Calculated properties

- Ga7AlS8 (P3m1), +1% uniaxial strain along [11-20]: rVV10 calculated energy gap 1.1 eV
- ordered Ba0.75Ca0.25 (Fm-3m, cubic): DFT (LDA) volume 49 Å^3/atom
- Zn3BeS4 (R3m, rhombohedral), +2.4% uniaxial strain parallel to [1-100]: hybrid DFT (HSE06) calculated energy gap 3.7 eV
- digallium triselenide (Ga2Se3) (I41md, tetragonal), under biaxial strain of -1.2% in the (001) plane: DFT-PBEsol calculated minimum vertical band gap 1.722 eV; vs expt.: unstrained Ga2Se3 (α, sphalerite, F-43m): smallest direct gap = 2.1 eV
- NbSc2LiO6 (R3, rhombohedral): DFT-PBEsol incompressibility 111 GPa
- SrCu2Sn2 (C2/m), +2% uniaxial strain along [001]: hybrid DFT (HSE06) calculated energy gap 0.0 eV
- TiKF2Cl2 (P4/mmm, tetragonal): DFT-PBEsol lowest Γ-point phonon frequency excluding acoustic modes (imaginary reported as negative) 76.57 cm⁻¹
- HfNi2P2 (P-3m1): vdW-DF3-opt2 (remark: doubtful: the average over energy may be far from the value at the Fermi level itself, and can even change the other way) density of states N(E) averaged over approximately EF ± 0.2 eV 0.746 states/eV per atom